Computed values

r2SCAN+rVV10 shifted to the HSE06 gap run on C₁₆H₁₅NO₈ in P-1 finished: onset of direct absorption at 1 per μm = 3.32 eV, calculated onset above band gap = 0.18 eV, onset of direct absorption at 10 per μm = 4.37 eV, direct absorption at 589 nm = 0.00 per μm, efficiency of an ideal solar cell 0.5 μm thick by direct absorption = 1.5 %
DFT (r2SCAN) run on Eu₂NiRhIn₄ in Amm2 finished: resistivity times mean free path along worst axis = 21.2 ×10⁻¹⁶ Ω m², spin polarisation of current = -31 %
r2SCAN+rVV10 run on C₁₂H₂₄N₂O₆S₂V in P1 finished: distance to the next valence band of its spin = 0.59 eV, distance to the valence top of the other spin = 0.59 eV
DFT (r2SCAN) run on Mg₂Pd₃Ga in Cmmm finished: interband ε2 (0.5 eV) = 43, interband ε2 (0.75 eV) = 16, interband ε2 (1 eV) = 9.6, interband ε2 (1.25 eV) = 5.6, interband ε2 (1.5 eV) = 4.0, interband ε2 (2 eV) = 5.2